Crystal, Space group, System, Theory, Remark, log10 of the equilibrium concentration of dissolved Br in atoms per host atom at 100 °C, log10 of the equilibrium concentration of dissolved Br in atoms per host atom at 400 °C, log10 of the equilibrium concentration of dissolved Br in atoms per host atom at 800 °C
Al, Fm-3m, "interstitial Br, under 1 bar each of HBr and H2, if no compound forms", DFT-r2SCAN, "not checked against measurements; the small cell strains the interstitial, raising its energy", -78.6, -45.8, -30.5
Cu, Fm-3m, "Br at an interstitial site (Br_i), HBr and H2 partial pressures of 1 bar each, compound formation neglected", PBEsol on rescaled r²SCAN geometries, "not checked against measurements; the small cell strains the interstitial, raising its energy", -84.4, -48.4, -31.6